DFT results

compound	system	theory	remark	ΔBE(Ga 2p) relative to the Ga mean in the defect-free film [eV]
non-crystalline InGaZnO₄ formed by cooling at 270 kelvin per picosecond	Ga atom (neighbours O at 1.86, 1.86, 1.87, 2.16 and 2.18 Å; nearest metal In at 3.02 Å), defect-free, melt-quenched sample 5	LAK ΔSCF on r2SCAN geometries	not checked against measurements; a learned potential made the glass	0.31